{"formula": "adsorbate-free W(110)", "case": "surface W atom (bonded to 10 W, and to C of the adsorbate; level with the adsorbate-free surface's top heavy atom) beside intact adsorbed acetic acid, coverage 0.88 per nm²", "xc": "PBEsol ΔSCF on r²SCAN+rVV10 geometries", "remark": "its lab check passed, but had no case like this; at best metastable, as a reacted form is lower", "W 4f7/2 core-electron binding energy (CEBE) from EF on a scale anchored to one measured line [eV]": 31.13, "ΔBE(W 4f7/2) vs. the substrate peak [eV]": -0.26}